Calculated properties

PdNi₅Te₄Se₄ (Imm2, No. 44) was studied in HSE06 hybrid DFT (remark: doubtful: it includes the strain energy of another functional's geometry), where its excess enthalpy over a mechanical mixture of F4̄3m PdNi₅Se₈ and F4̄3m PdNi₅Te₈ equals 17.72 meV per atom.